DFT results

According to PBEsol, In2GaAs2Sb (space group I-4m2) has an elastic stiffness c44 of 32.46 GPa, a Poisson's ratio νH in the Hill approximation of 0.292, a HV (empirical estimate) of 3.894 GPa, a longitudinal sound velocity vl (polycrystalline) of 3.963 km/s, a polycrystalline shear wave velocity of 2.148 km/s and an elastic Debye temperature θD of 234.2 K.
According to PBEsol, Au substituting for Co (site 1 of 6) in Co11Cu3 (space group P-6m2) (3.03% Au) has a lattice parameter a of 2.476 Å, a cell parameter along the c axis of 28.37 Å, a doped-site bond distance d_avg, averaged over the 12 nearest neighbours of 2.520 Å and a relative change in mean atomic volume of 1.811 %.
At the HSE06 level, Zn substituting for Ga (next to 6 Ga, 6 Pd and 1 Pt) in PtPd3Ga4 (space group R3) (1 in 16) shows a substitution energy E_sub of 0.50 eV.
According to r2SCAN+rVV10, a neutral Al vacancy in CaMgZn2Al (space group I-4m2) (25-atom cell) has a N(E) within ~0.4 eV of EF of 0.464 states/eV per atom.
At the HSE06 level, a neutral P vacancy (site 2 of 3) in Ga6P3As2Sb (space group Pm) (24-atom cell, from the pure elements) (remark: doubtful: it includes the strain energy of another functional's geometry) shows a formation enthalpy of 3.28 eV.
According to LDA, Al4As3P (space group No. 221) has a volume of 17.3 Å³/atom.
According to HSE06, a neutral F interstitial in ScPbIO6 (space group P312) (27-atom cell) has a theoretical largest spacing between adjacent energy levels near the Fermi level of 3.692 eV and a theoretical energy gap between occupied and unoccupied states of 0.000 eV.
At the PBEsol level, a Hf8Sn(100) slab (space group No. 139) (t_film = 18.9 Å) shows a workfunction of 3.60 eV.
At the r2SCAN level, a neutral S vacancy (site 2 of 3) in Ag3GeS4 (space group Pmn21) (32-atom cell, from the pure elements) shows a formation enthalpy of 0.86 eV.
According to r2SCANh, CsKLi2TiSe4 (space group P2) has an absorption edge at α = 10 μm⁻¹ of 3.460 eV, a power reflection coefficient at 589 nm of 14.07 %, a n(589 nm) of 2.200, an imaginary part of the refractive index at 589 nm of 0.000, a n(193 nm) of 1.845 and an imaginary part of the refractive index at 193 nm of 1.176.
According to MS-PBEl, a NiCu2Al(100) slab (space group No. 119) (t_film = 3.6 Å) has a N(E) within ~0.2 eV of EF of 0.547 states/eV per atom.
According to PBEsol, Ba5Mg (space group No. 12) has a volume of 51.4 Å³/atom.
According to r2SCAN+rVV10, Mo2CrRuN4 (space group No. 156) has a formation enthalpy of -0.29 eV/atom.
According to r2SCAN, Ti6Mo2AlCo3 (space group No. 65) has a Co–neighbour distance averaged over the 8 closest atoms of 2.669 Å.
At the r2SCAN level, a neutral Ba vacancy (12-fold site) in Ba3LaFe2O9 (space group P-3m1) (30-atom cell) shows an average outward displacement of the defect's nearest neighbors of 0.029 Å and a displacement d_max of the most displaced host atom of 0.174 Å.
According to LDA, a Rh3Ni(111) slab (space group No. 221) (t_film = 10.7 Å) (remark: doubtful) has a workfunction of 5.51 eV.
According to MVS, an isolated sheet of SrHI (space group No. 129) (2L) has an ionization energy of 6.88 eV.
According to r2SCAN, ZrRhCuSi2 (space group No. 22) has a N(E) within ~0.4 eV of EF of 0.458 states/eV per atom.
At the PET-MAD-S 1.6 (machine-learned potential) level, RuRhPt2Al4 (space group No. 99) shows a GH of 74.20 GPa, a Hill-averaged Young's modulus of 195.8 GPa, an elastic stiffness c11 of 229.4 GPa, an elastic stiffness c12 of 175.7 GPa, an elastic stiffness c13 of 132.5 GPa and an elastic stiffness c33 of 284.4 GPa.
At the r2SCAN level, a neutral Y vacancy in YSeF (space group P4/nmm) (24-atom cell) (remark: doubtful: the result may have an error that comes from the set-up or the analysis) shows an average outward displacement of the defect's nearest neighbors of 0.233 Å.
According to HSE06, a BaSn2O3(110) slab (space group No. 15) (t_film = 10.0 Å) has a mean NN distance of 2.134 Å, a slab thickness d between the centres of the outermost atoms of 9.160 Å and a separation of the closest pair of atoms of 1.956 Å.
At the rVV10 level, InSb3S2Te4 (space group No. 1) shows a formation enthalpy of -0.20 eV/atom.
According to HSE06, an Y2Pd6B(0001) slab (space group No. 166) (t_film = 9.3 Å) (remark: doubtful: it includes the strain energy of another functional's geometry) has an E_surf of 1.32 J/m^2.
At the r2SCAN level, a V7W6(10-11) slab (space group No. 166) (t_film = 8.4 Å) shows an E_surf of 3.19 J/m^2.